DFT results

Calculations on TiNbVO6 (space group Pc) (transition: either) with HSE06 fit to orders yield a Curie-Weiss temperature from HSE06 energy mapping of -7 K. With HSE06 fit to orders, we obtain for monoclinic Fe₂MnO₅ (space group C2/c) (transition: Néel) a Curie-Weiss temperature from HSE06 energy mapping of -576 K. Calculations on Ni2TiO4 (space group Fd-3m) (transition: Curie) with HSE06 fit to orders yield a Curie-Weiss temperature from HSE06 energy mapping of 14 K.